Calculated properties

gas-phase reaction Ga(hmds)3 → Ga(hmds)2 + hmds, hmds: bis(trimethylsilyl)amido by PBE0-D3(BJ) (remark: not checked against measurements) => bond dissociation enthalpy at 298 K 386.6 kJ/mol, entropy of reaction at 298 K and 1 bar 286 J/(mol K)